- α-quartz SiO₂(0001), bare and closed by Si–O–Si bridges, one impact of a neutral 25 eV Ar atom, incident along the normal, aimed at a point 0.1 Å from the highest Si atom, on a line that passes 1.57 Å from O at the top and 1.51 Å from O 0.1 Å below the top, slab at 0 K, depths below the host's highest atom, negative above it: r2SCAN molecular dynamics (remark: one trajectory, not a mean) distance from the projectile to its nearest atom (at 1.2 fs) 3.49 Å, distance from the projectile to its nearest atom (at 7.1 fs) 2.93 Å, distance from the projectile to its nearest atom (at 13.1 fs) 2.41 Å, distance from the projectile to its nearest atom (at 19.5 fs) 1.83 Å, distance from the projectile to its nearest atom (at 24.4 fs) 1.55 Å, distance from the projectile to its nearest atom (at 38.5 fs) 2.14 Å